compound; space group; case; theory; remark; E_surf [J/m2]
Ca3Pd2Au; P4/mmm; (110) surface, 9.9 Å film; DFT-PBEsol; -; 0.7
Sc5SeS5; C2/m; (100) slab, thickness t = 10.9 Å; PET-OMAD-S (machine-learned potential); -; 1.6
CuZnBi; F-43m; (110) slab, thickness t = 10.9 Å; BEEF-vdW; doubtful: it includes the strain energy of another functional's geometry; 0.5
Ba2SnBi2; Immm; (001) slab, thickness t = 10.2 Å; DFT-r2SCAN; -; 0.7
UO3; P212121; (100) surface, 10.4 Å film; DFT-HSE06; -; 0.6
MgY4In3; I4/mmm; (100) surface, 13.1 Å film; DFT-r2SCAN; -; 1.0
Zr2CoGe2; C2/m; (010) surface, 5.9 Å film; DFT-r2SCAN; -; 2.2
SrCaZnAs2; Cmc21; (100) slab, thickness t = 8.5 Å; DFT-PBEsol; -; 1.0